PET-OMat-S (machine-learned potential) run on Sr₄SeTeS₂ (space group Cmmm) finished: transverse speed of sound in a polycrystal = 2.541 km/s, elastic Debye temperature = 265.8 K